DFT results

perovskite-type SrZrO₃ co-doped on the Zr sublattice with 1 Y and 1 Nb per 8 formula units, lowest-energy ordering found, stress-free, P-1 symmetry, pseudocubic a ≤ b ≤ c, single-domain clamped crystal at 0 K / r2SCAN+rVV10 with PBEsol's Born charges and ε∞ (remark: this method missed its lab check) / lowest principal static permittivity: 32.6 / middle principal static permittivity: 56.6 / highest principal static permittivity: 63.7
Ruddlesden-Popper Sr4Zr3O10, (001) film at -2% biaxial strain, space group P21/c, the ideal Ruddlesden-Popper cell's axes a ≤ b, single domain at 0 K and fixed strain / DFT-LDA (remark: not checked against measurements; the Ruddlesden-Popper cell can't hold tilts that may lower it) / lowest principal static permittivity: 22.9 / middle principal static permittivity: 30.1 / highest principal static permittivity: 31.3